Computed values

We ran PBE0 on potassium at the barium position ($\mathrm{K_{Ba}}$) in BaV$_{3}$O$_{8}$ (barium vanadium oxide) (P2$_{1}$/m, no. 11) (1 in 4) and found that its calculated gap between filled and empty levels is 1.571 eV, its net spin moment of the cell is 3 μB and its largest spin moment on one atom is 0.744 μB.